First-principles data

Ca₂Rh₁₂As₇ (P-6) | r2SCAN+rVV10 | volume per atom 15.5 A^3/atom
Rb₅Nb₁₂O₃₂ (P2/m) | DFT (r2SCAN) | volume per atom 15.7 A^3/atom
Zr₄C₃Bi (P6₃/mmc) | DFT (r2SCAN) | volume per atom 15.8 A^3/atom
Li₄CuGa₂SbS₈ (Pmn2₁) | r2SCAN+rVV10 | volume per atom 20.1 A^3/atom